* AlIn3NP3 (space group P3m1): B1WC calculated smallest direct gap 0.239 eV
* Sr2C3 (space group Pnnm): DFT-LDA calculated smallest direct gap 1.614 eV
* CuLiRbAs (space group P2_1/m), (001) in-plane biaxial strain of +3%: DSH calculated smallest direct gap 1.962 eV
* SnZnAg2S3Te (space group Cm), +4.5% [100]/[010] shear strain: MN15 calculated smallest direct gap 2.307 eV
* AlLiRb2H6 (space group Fm-3m): r2SCAN meta-GGA calculated smallest direct gap 3.314 eV
* tetragonal CHN (space group I4mm), at 0.5 GPa: HLE17 calculated smallest direct gap 7.563 eV
* InBiF6 (space group R-3): GAM (remark: doubtful: it relaxed to a cell whose proportions differ from the given one's by over 8%) calculated smallest direct gap 4.620 eV
* GaSiO3 (space group P-31m), +2.25% [1-100]/[0001] shear strain: HSE12 calculated smallest direct gap 5.857 eV
* GeSiO3 (space group P2/c), in the SnSiO3 lattice: HSE06 hybrid DFT calculated smallest direct gap 4.562 eV
* GaAuNa2F6 (space group C2/m), (100) in-plane biaxial strain of +1%: M05-2X calculated smallest direct gap 8.380 eV
* LaF3 (lanthanum fluoride) (space group P6_3/mmc), under uniaxial strain of +1% in the [0001] direction: GW (G₀W₀@PBEsol) calculated smallest direct gap 10.76 eV, median energy of the optical transitions 16.20 eV [experiment: unstrained LaF3 (P-3c1): band gap = 9.7 eV]
* PtNa2C6N6 (space group P-31m): AM05 calculated smallest direct gap 5.713 eV
* Cd2TeCl2 (space group P-3m1): HSE06+D3(BJ) calculated smallest direct gap 1.283 eV
* Ca2AsI (space group P3m1), +2.25% shear strain between [0001] and [1-100]: DFT-LDA calculated smallest direct gap 2.111 eV
* hexagonal SrNiO3 (space group P63/mmc), at 3 GPa: TASK calculated smallest direct gap 1.906 eV
* C10H22 (decane) (space group P-1), under 0.5 GPa: HSE06+D3 calculated smallest direct gap 8.269 eV
* GaAl5P5As (space group P3m1), -1.2% biaxial strain in the (0001) plane: HSE06 hybrid DFT calculated smallest direct gap 2.882 eV, hole mass (harmonic mean over directions) 0.380 m_e, energy relative to the unstrained cell 3.901 meV/atom, mean in-plane stress, positive in tension -2.485 GPa
* ordered Cd0.4Zn0.6S0.6Se0.4 (space group R3m), under uniaxial strain of +2.4% in the [0001] direction, other dimensions fixed: PBE0 calculated smallest direct gap 2.805 eV
* GaTlSSe (space group P6_3mc), under uniaxial strain of +1.2% in the [11-20] direction: HSE06+D3 calculated smallest direct gap 0.920 eV, energy relative to the unstrained cell 0.771 meV/atom, uniaxial stress, positive in tension 0.823 GPa
* Hg2NCl (space group P6_3/mmc): HSE06 hybrid DFT calculated smallest direct gap 2.832 eV, hole mass (harmonic mean over directions) 0.970 m_e
* MgHg2Zn3Se6 (space group Pmm2): WC calculated smallest direct gap 0.313 eV
* Al2InYN4 (space group C2/m): DD-r2SCANH calculated smallest direct gap 3.287 eV
* ordered Ga0.875Al0.125Te0.125Se0.875 (space group P3m1), under uniaxial strain of +1% in the [1-100] direction, other dimensions fixed: HSE06+D3 calculated smallest direct gap 1.483 eV, energy relative to the unstrained cell 0.059 meV/atom, uniaxial stress, positive in tension 0.885 GPa
* PdBi2BaO5 (space group P4/mbm): DFT (PBEsol) calculated smallest direct gap 1.405 eV